| Compound | Symmetry | Case | Theory | Remark | Result |
|---|---|---|---|---|---|
| Ba4Hg | I4/m | - | r²SCAN+SOC | - | volume 52.2 Å³/atom |
| CoIrSi4 | R-3m | - | MS0 | - | volume 13.9 Å³/atom |
| AgAu3TeSe | Cm | - | M06-SX | - | calculated band gap 0.52 eV |
| CoNi3Cu2Sn2 | Fmmm, orthorhombic | at 1.5 GPa | SevenNet-0 (machine-learned potential) | - | lowest optical phonon at the zone centre (negative if imaginary) 40.03 cm⁻¹ |
| W2Mo2SeS7 | P1, triclinic | - | rVV10 | - | mean electron effective mass 0.77 m_e |
| Cu4S3O | I-42m, tetragonal | at 2.5 GPa | DFT (r2SCAN) | without LO-TO splitting | highest zone-center phonon frequency 411 cm-1 |
| half-Heusler LiZnAs | F-43m, cubic | under uniaxial strain of +1% in the [110] direction | WC | - | energy relative to the unstrained cell 0.482 meV/atom; uniaxial stress, positive in tension 1.070 GPa |
| Co8AgPd | C2/m, monoclinic | - | DFT (r2SCAN) | - | volume 12.0 Å³/atom |
| N | P-1, triclinic | - | r²SCAN+D3(BJ) | - | lowest optical phonon at the zone centre (negative if imaginary) 54.82 cm⁻¹ |
| CaRh2GaSi | I4mm, tetragonal | at 5 GPa | DFT (r2SCAN) | without LO-TO splitting | highest zone-center phonon frequency 391 cm-1 |
| Bi4As2S3 | P-3m1, trigonal | - | PET-MAD-S 1.6+D3(BJ) (machine-learned potential) | - | formation energy -0.25 eV/atom |
| Cs2SrMnBr6 | Fm-3m, cubic | - | DFT (LDA) | - | largest spin moment on one atom 4.427 μB |